Ti3Ta2NbW3Al3 (Imm2) | LAK (remark: doubtful: it includes the strain energy of another functional's geometry) | formation energy: -0.22 eV/atom
CrB-type niobium monoboride (Cmcm) | DFT (r2SCAN) | formation energy: -0.85 eV/atom
Ta₂PdRh₃Al₂ (I4mm) | DFT-PBEsol | formation energy: -0.77 eV/atom
V₂CN (Amm2) | DFT (r2SCAN) | formation energy: -0.64 eV/atom
BaMg₂Si₂ (I4/mmm) | SCAN+rVV10 | formation energy: -0.40 eV/atom
SrThBr6 (R-3) | DFT (r2SCAN) | formation energy: -2.26 eV/atom
TaRh (Cmcm) | r2SCAN+rVV10 | formation energy: -0.48 eV/atom
ordered BaMgTe₁.₅Se₀.₅ (Pm) | PBEsol+D3(BJ) | formation energy: -1.33 eV/atom